Compound  Symmetry  System  Functional  Remark  Result
surface decomposition of SiFI* to SiF* + I* on the Si termination of CoSi2(111)  -  -  RPBE//rev-vdW-DF2  -  intrinsic activation energy of the surface step, from the adsorbed reactant 0.51 eV
In-Ga-O in the amorphous phase (In:Ga at. ratio 1:5)  -  In atom (neighbours O at 2.06, 2.07, 2.11, 2.15 and 2.23 Å; nearest metal Ga at 3.08 Å; 3.52 Å from the defect) at an O vacancy (charge +1; the missing O was bonded to 4 Ga; nearest metals Ga at 1.9 Å, Ga at 2.2 Å, Ga at 2.3 Å, Ga at 2.4 Å and Ga at 3.5 Å)  HSE06 on r²SCAN geometries  a learned potential made the glass; it may ionize in a larger cell; this form is never the stable one in HSE06  spin-up minus spin-down s-electron count in the atomic PAW sphere 0.003 electrons; p contribution to the atom's net spin in its projector augmented-wave (PAW) sphere 0.000 electrons; d-projected spin population within the atomic PAW sphere 0.000 electrons
In-Zn-O in the amorphous phase (In:Zn at. ratio 1:1)  -  12 O atoms (those within 4 Å of the defect) at an O vacancy holding one H (charge +1; as H on metal; the missing O was bonded to 3 In and 1 Zn; nearest metals Zn at 2.0 Å, In at 2.2 Å, In at 2.2 Å, In at 2.7 Å and Zn at 3.3 Å)  DFT (r2SCAN)  not checked against measurements; a learned potential made the glass; without the cell's charged background, about 0.2 eV higher per unit of positive charge  average defect-induced change in the initial-state O 1s binding energy of the same atoms 0.14 eV
Ir(MeCp)(cod) adsorbed on Ir(111) precovered with 0.6 (MeCp) per nm²  -  1.61 nm² cell, cod: 1,5-cyclooctadiene  r²SCAN+rVV10//rev-vdW-DF2  the same calculation in rev-vdW-DF2 missed its lab check on clean surfaces; it binds differently on the clean surface  adsorption energy relative to that on the clean surface (positive = destabilized) 0.19 eV
a 6-layer stack of InSe in AbbA BccB CaaC AbbA BccB CaaC stacking  -  sites lettered from the bottom, anions in capitals  HSE06 on r²SCAN+rVV10 geometries  not checked against measurements  VBM at Γ relative to the vacuum level above -5.845 eV; proportion of the valence-band-edge state localised in layer 1 from the bottom 7 %; proportion of the valence-band-edge state localised in layer 2 from the bottom 18 %; proportion of the valence-band-edge state localised in layer 3 from the bottom 26 %; proportion of the valence-band-edge state localised in layer 4 from the bottom 26 %; proportion of the valence-band-edge state localised in layer 5 from the bottom 17 %
anatase (O2Ti)  -  Ru dopant on a Ti site  r²SCAN with HSE06 band edges  -  zero-phonon line (ZPL) for hole capture at q = 0 2.44 eV; Franck-Condon shift d_FC for capture of a hole by a center of charge 0 0.62 eV; mean energy of the phonons coupled to hole capture by a centre of charge 0 90 meV; lower bound on the Huang–Rhys factor S for hole capture in charge state 0 6.9; classical hole capture barrier (q = 0) 1.33 eV; spectral width of the emission at T = 300 K (h⁺ capture, initial q = 0) 0.58 eV
amorphous multicomponent oxide with In, Ga and Zn cations in a mole ratio of 1:2:1  -  O atom (bonded to 1 Ga and 3 Zn; 2.70 Å from the defect) at interstitial H (charge -1; as a hydroxyl; nearest metals Zn at 2.3 Å, Zn at 2.4 Å, Ga at 2.5 Å, In at 2.7 Å and In at 3.0 Å)  LAK on r²SCAN geometries  such values missed their lab check; a learned potential made the glass; metals trap two of the electrons, and in HSE06 such forms are almost never as stable as charge +1  ¹⁷O quadrupole coupling constant (C_Q) 1.79 MHz
N2/AlN(10-10), clean surface  -  non-dissociative adsorption, θ = 1.08 nm⁻²  r²SCAN+rVV10  -  net Bader charge of the adsorbate -0.08 e; change in vacuum level on adsorption -0.36 eV
W native oxide, modeled as a-WO3 with 4.1 OH/nm²  -  reaction O-[C3H9Si]* + Ru(EtCp)2 → O-Ru(EtCp)* + [C3H9Si]EtCp (Ru(EtCp)2 = bis(ethylcyclopentadienyl)ruthenium) at a full inhibitor layer of (dimethylamino)trimethylsilane (bound by SiMe3(NMe2) + H* → SiC3H9* + C2H7N; 2.7 per nm²), in-plane cell area 1.46 nm²  r²SCAN+rVV10  not checked against measurements; from a constrained structure, not a true saddle; one patch of a glass that a learned potential made  ΔE_TS (vs. separated reactants) 4.38 eV; ΔE‡ (from the adsorbed state) 5.05 eV
c-In2O3  -  Al dopant on an In site, neutral defect on the S6 indium site  HSE06 (partly with r²SCAN force constants) + T-matrix and Boltzmann transport  the same calculation in r2SCAN missed its lab check  defect density required to reduce the lattice thermal conductivity by 10% at 300 K 2.2e+20 per cm³
zinc-blende GaP  F-43m  interstitial Ga, charge +1, atom: Ga with 4 Ga at 2.57 Å and 6 P at 2.75 to 2.76 Å, part of the defect  PBEsol ΔSCF on r²SCAN geometries  such values missed their lab check, which had only other elements  Ga 2p binding energy shift with respect to the pristine bulk 0.15 eV
SiO2 on the polar faces of 4H-SiC (model 4)  -  Si atom (bonded to 4 O at 1.59 to 1.63 Å; 4.7 Å into the amorphous SiO2 from the interface at the Si face (0001) of 4H-SiC) in a stack  HSE06 ΔSCF  atoms' shifts narrowly missed their lab check; one small model of the interface; the frozen core made Si's shifts 12% too large in test molecules; includes this model's interface dipole  Si 2p XPS peak shift toward higher binding energy from the average position inside the 4H-SiC 2.59 eV
free-standing (001) slab of polar orthorhombic (Pca21) HfO2 with 6 cation layers  -  polar c axis, 1 H2O adsorbed on each surface per 26 Å² cell, surfaces labeled by the as-cut polarization  r²SCAN+rVV10  not checked against measurements; the film left that phase as it relaxed, and what it became depends on the search; sensitive to the arrangement of H  vacuum level step across the film (positive-polarization side minus negative-polarization side) 0.00 eV
C on O's site near the interface of amorphous Al2O3 on amorphous InGaZnO4  -  1.2 Å into the amorphous InGaZnO4 from interface 1  TASK  one site in one model; a metastable level in HSE06; the glass itself may hold the carrier; includes a wider rearrangement of the stack; the same calculation in HSE06 missed its lab check  Fermi level above the amorphous InGaZnO4 VBM at which charge states +3 and +2 have equal formation energy 1.60 eV; Fermi level above the amorphous InGaZnO4 VBM at which charge states +2 and +1 have equal formation energy 1.94 eV; Fermi level above the amorphous InGaZnO4 VBM at which charge states +1 and 0 have equal formation energy 1.94 eV
180° (100) wall between ferroelectric domains of Pca21 orthorhombic ZrO2  -  -2% biaxial strain ⊥ polar axis, tetragonal motif kept, polar layers shifted half a cell  r²SCAN+rVV10  not checked against measurements  computed band gap E_g (of a single domain, on the supercell's k-mesh) 4.37 eV; computed band gap E_g (with the walls, on the supercell's k-mesh) 4.34 eV; ΔE_VBM relative to a single domain 0.04 eV; conduction band offset relative to a single domain 0.01 eV
diamond cubic Si  Fd-3m  Cd on Si's site, charge 0, spin 1, about C3v symmetry, nucleus: Si with 4 Si at 2.35 to 2.36 Å, 3.71 Å from the atom with the most spin, mean of 3 alike  r²SCAN on HSE06 geometries  the ground state is unsure; the isotropic part lacks core polarization  isotropic part of the ²⁹Si hyperfine tensor -6.74 MHz; anisotropic ²⁹Si hyperfine constant b (A∥ = a + 2b) -1.74 MHz
rutile GeO2  -  vacancy-N pair (V(O)–N(O)), charge +1, atom: Ge with 4 O at 1.78 to 1.92 Å and 1 N at 1.79 Å, 1.8 Å from the defect  r²SCAN ΔSCF  such values missed their lab check  Ge 2p binding energy shift with respect to the pristine bulk 0.19 eV; initial-state component of the germanium 2p XPS chemical shift, referenced to the defect-free host 0.36 eV; ΔE_B(Ge 2p) due to final-state effects (vs. the pristine host) -0.17 eV
a shorted capacitor of polar (Pca21) Hf0.5Zr0.5O2 (001) between Mo(110) electrodes  -  8 cation planes thick, ordered alloy, bcc Mo strained to fit the film, abrupt single-domain model, polarization counted from cubic fluorite, with W in place of all the outermost cations and 1 O added for each outermost cation at its top interface, polarized toward the top interface  LDA on r²SCAN+rVV10 geometries  the same calculation in HSE06 missed its lab check  electron barrier height for polarization directed away from the interface 1.36 eV; n-type SBH (polarization into the interface) 1.12 eV; E_F − E_V at the interface that the polarisation points away from 2.64 eV; Φ_p (P pointing toward the interface) 2.88 eV
two-atom system of uncharged Br and Ag in free space  -  energies in the center-of-mass system, collision at zero impact parameter, lowest state found  scalar-relativistic LDA  not checked against measurements  closest-approach distance at 1 eV 1.786 angstrom; closest-approach distance at 3 eV 1.717 angstrom; closest-approach distance at 10 eV 1.570 angstrom; closest-approach distance at 30 eV 1.371 angstrom; closest-approach distance at 100 eV 1.121 angstrom; closest-approach distance at 300 eV 0.897 angstrom
an O vacancy with added H near the interface of amorphous Al2O3 on bixbyite In2O3(001)  -  0.1 Å into the amorphous Al2O3 from interface 1  DFT (r2SCAN)  one site in one model; a metastable level in HSE06; the passivant doesn't stay bonded at the defect; the same calculation in HSE06 missed its lab check  +2/+1 transition level above the VBM of bixbyite In2O3 1.63 eV
the aqueous cleavage of the Si-C bond of SiF3-CH3 (a cluster model of a low-k organosilicate) by OH⁻  -  4 further explicit waters, etchant at 1 mol/L, associative path  DLPNO-CCSD(T)/CBS//B3LYP-D4 plus ωB97M-V/SMD solvation  this method missed its lab check  Gibbs free energy barrier at 25 °C (largest rise from the reactants or any preceding minimum) 145.7 kJ mol⁻¹; per-bond log10 TST rate (rate in s⁻¹) for 1 M etchant at T = 25 °C -12.7
one W atom on free-standing pristine monolayer 1H-WS2  -  -  r²SCAN+rVV10  this method missed its lab check  saddle-point energy for permeation relative to the free atom 0.85 eV; energy at the through-sheet saddle point with respect to bulk tungsten 9.21 eV
H out-diffusion at the Nb(110) surface  -  1.6 H/nm², most stable site at 2.15–4.3 Å depth → most stable site at depth ≤ 2.15 Å  RPBE on rescaled rev-vdW-DF2 geometries  -  energy barrier for the entire pathway, neglecting zero-point vibrational energy 0.33 eV
H-passivated 4H-SiC(0001) with one H per top-layer Si atom  -  band of the umbrella of CH3 bonded to Si (3 modes per cell) at the reacting site after the step Si-H* + SiMe3(NMe2) → Si-SiMe3* + HNMe2, 1.0 nm² per periodic cell  rev-vdW-DF2  not checked against measurements; the product may have lower forms  IR intensity per cell with the field normal to the surface 6.0 km/mol